Crystal, Space group, Case, Method, N(E) within ~0.4 eV of E_F [states/eV per atom]
Pt2Ge, I4/mmm, "bismuth dopant on a germanium site (Bi_Ge), 1-in-8 replacement", r2SCAN+SOC, 0.281
MgRhNiIn, F-43m, -, PBEsol, 0.442